Computed values

Pd1 Pt1 Ru1 W1 (space group Pmmm) was studied in DFT-HSE06, where its volume equals 14.5 Å³/atom.

Within DFT-PBEsol, Ag1 Cu2 Sn1 (space group I-4m2) is found to have an elastic constant C13 of 99.01 GPa, an elastic constant C33 of 154.5 GPa, an elastic constant C44 of 33.20 GPa, a Drude plasma energy (mean over directions) of 7.354 eV, a Drude plasma energy (in the basal plane) of 7.501 eV and a Drude plasma energy (along c) of 7.052 eV.